Computed values

Crystal	System	Theory	Remark	Adsorption energy (negative if bound) [eV]
BuNH2 adsorbed on amorphous SiO2 with 4.1 F per nm²	coverage 0.69 per nm², intact	RPBE-D3//r²SCAN+rVV10	not checked against measurements; distant slab atoms move, so it may depend on the cell's size; one small patch, and a learned potential made the glass; the surface is metastable, as it has a lower form	-0.70